DFT results

Q: What does rev-vdW-DF2 give for CO adsorbed on Ir(111) precovered with 7.8 CO per nm² (1.03 nm² cell) (remark: this method missed its lab check on clean surfaces; the layer rearranges into a higher form than its reference, and a lower one may exist)?
A: The Ead (negative = bound) is -1.65 eV and the change in adsorption energy relative to the clean surface (positive = weaker binding) is 0.53 eV.

Q: What does rev-vdW-DF2//r²SCAN+rVV10 give for BF3 on GaN(0001) where each top Ga atom carries either NH2 (three in four) or NH3 (one in four) (molecular adsorbate, areal density 0.95 nm⁻²) (remark: not checked against measurements; the slab has an unscreened polarization field)?
A: The energy of adsorption, negative when adsorption is favorable is -1.01 eV.

Task: estimate the r²SCAN+rVV10//rev-vdW-DF2 result for Cl adatom on Si-precovered (8.9 per nm²), Si-terminated Mo3Si(110) (1.35 nm² surface supercell) (remark: the same calculation in rev-vdW-DF2 missed its lab check on clean surfaces).
Answer: Ead (negative = bound) -3.67 eV and change in adsorption energy relative to the clean surface (positive = weaker binding) -0.32 eV

Q: What does RPBE//rev-vdW-DF2 give for SiCl2 adsorbed on Rh(100) (remark: the same calculation in rev-vdW-DF2 missed its lab check; some starts fell apart, so it may be short-lived)?
A: The Ead (negative = bound) is -2.64 eV and the formation energy relative to HCl(g), SiH4(g) and H2(g) is -2.72 eV.

Task: estimate the r²SCAN+rVV10 result for ClF3 at the mono-Cl-terminated Si(111) surface, one Cl per topmost Si (molecular adsorbate, areal density 0.87 nm⁻²) (remark: not checked against measurements; at best metastable, as a reacted form is lower in r2SCAN+rVV10).
Answer: energy of adsorption, negative when adsorption is favorable -0.24 eV

Task: estimate the rev-vdW-DF2 result for Ru(CO)4 adsorbed on Al-terminated RuAl(100) precovered with 5.6 CH3 per nm² (1.07 nm² cell) (remark: this method missed its lab check on clean surfaces; the layer rearranges into a higher form than its reference, and a lower one may exist).
Answer: Ead (negative = bound) -1.77 eV

Task: estimate the rev-vdW-DF2 result for chd adsorbed on Ru(0001) precovered with 5.9 Cl per nm² (1.02 nm² cell, chd: 1,3-cyclohexadiene) (remark: this method missed its lab check on clean surfaces).
Answer: Ead (negative = bound) -1.17 eV and change in adsorption energy relative to the clean surface (positive = weaker binding) 1.30 eV

Q: What does r²SCAN+rVV10 give for NF3 on the unhydroxylated clean wz-ZnO(10-10) surface (molecular adsorbate, areal density 0.75 nm⁻²) (remark: not checked against measurements; at best metastable, as a reacted form is lower in r2SCAN+rVV10)?
A: The energy of adsorption, negative when adsorption is favorable is -0.42 eV.

Q: What does optB88-vdW//rev-vdW-DF2 give for SiH4 on Si-terminated CoSi2(111) pre-covered with 4.0 Cp nm⁻² (1.49 nm² surface supercell) (remark: the same calculation in rev-vdW-DF2 missed its lab check on clean surfaces; the layer has a lower arrangement that the search missed)?
A: The Ead (negative = bound) is -0.35 eV.

Q: What does rev-vdW-DF2 give for Ni(iPr-dad)2 adsorbed on Ni/Si-terminated NiSi(111) precovered with 3.9 I per nm² (1.54 nm² cell, iPr-dad: 1,4-diisopropyl-1,4-diazabutadiene) (remark: this method missed its lab check on clean surfaces)?
A: The Ead (negative = bound) is -1.19 eV.

Q: What does r²SCAN+rVV10//rev-vdW-DF2 give for CH3F adsorbed on Si-terminated HfSi(210) (axes b < c < a) (remark: the same calculation in rev-vdW-DF2 missed its lab check)?
A: The Ead (negative = bound) is -0.73 eV and the formation energy relative to CH4(g), HF(g) and H2(g) is 0.47 eV.

Q: What does RPBE//rev-vdW-DF2 give for SiH2I2 adsorbed on Si-terminated tetragonal WSi2(112) precovered with 8.0 Cl per nm² (1.24 nm² cell) (remark: the same calculation in rev-vdW-DF2 missed its lab check on clean surfaces; the surface itself rearranges; the layer rearranges into a lower form than its reference; the layer has a lower arrangement that the search missed; may include a further rebuilding of the surface)?
A: The Ead (negative = bound) is 0.23 eV and the change in adsorption energy relative to the clean surface (positive = weaker binding) is 0.05 eV.